Simulation summary

When the reaction O-SiMe2(NMe2)* → O-SiHMe2* + MeN=CH2 (β-hydride elimination; following O-H* + SiMe2(NMe2)2 → O-SiMe2(NMe2)* + HNMe2; the grafted Si is bonded to one O of the surface) on α-cristobalite SiO2(101) with 4.9 single Si-OH groups per nm² (1.63 nm² surface cell) is calculated with RPBE//r2SCAN+rVV10 (remark: not checked against measurements), the activation energy is 3.44 eV and the reverse activation energy from the adsorbed products is 1.83 eV.
When the etch step (*Si)(*SiH)2SiH + H(g) → (*SiH)2SiH2 + *Si• (H• breaking the Si-Si back bond) on Si(110), with one H on each top Si atom (1.25 nm² cell) is calculated with r2SCAN+rVV10 (remark: this method missed its lab check on barriers; no saddle was found; semilocal DFT tends to lower or remove radicals' barriers), the activation energy relative to the start of the reaction path is 0.00 eV.
When the etch step PF3(g) → F (on 2 Zn) + PF2 (on 1 O and 1 Zn) (PF3 breaking its P-F bond) on bare wurtzite ZnO(10-10) (1.34 nm² cell) is calculated with rev-vdW-DF2//r2SCAN+rVV10 (remark: not checked against measurements; the path starts from an adduct; the saddle covers only a later part of the step), the activation energy relative to the start of the reaction path is 0.05 eV and the relative TS energy (separated reactants = 0) is -1.31 eV.
We ran rev-vdW-DF2//r2SCAN+rVV10 on the reaction [C5H4N]* + Hf(NMe2)4 → NMe2* + [C5H4N]Hf(NMe2)3* (Hf(NMe2)4 = tetrakis(dimethylamido)hafnium) at a full inhibitor layer of pyridine (bound by pyridine → C5H4N* + ½ H2; 4.5 per nm²), less one molecule per cell, on clean TiN (100) facet (1.78 nm² supercell) (remark: not checked against measurements; from a constrained structure, not a true saddle; its electronic state is in doubt) and found that its activation barrier from the adsorbed state is 3.51 eV.